{"compound": "amorphous SiO2 with 4.1 OH per nm²", "system": "reaction O-H* + Ru(tmm)(CO)3 → O-Ru(CO)3(tmm·H)* (Ru(tmm)(CO)3 = tricarbonyl(trimethylenemethane)ruthenium) at a full inhibitor layer of (dimethylamino)trimethylsilane (bound by SiMe3(NMe2) + H* → SiC3H9* + C2H7N; 2.8 per nm²), less one molecule per cell,, 1.45 nm² cell, gas at 10 Pa", "method": "transition-state theory on r2SCAN+rVV10", "remark": "not checked against measurements; one patch of a glass that a learned potential made; the product can fall back, so it assumes a further step that takes 1 s; the slab has a lower form; with estimated vibrations", "log10 of the site-normalised net rate (s⁻¹) at 150 °C, parallel reactions not considered": -13.8, "log10 of the site-normalised net rate (s⁻¹) at 250 °C, parallel reactions not considered": -13.3, "log10 of the site-normalised net rate (s⁻¹) at 350 °C, parallel reactions not considered": -13.4}